Pb2Se5Zn3 in R3m, under 3 GPa pressure / BEEF-vdW / cell volume per atom 27.9 Å³/atom
S4SeSr6Te in C2/m / HSE06 / a 7.596 angstrom / lattice constant b 13.14 angstrom / lattice parameter c 7.592 angstrom / mass density 4.008 g/cc / ⟨dNN⟩ 3.013 angstrom / β (conventional cell) 109.8 degrees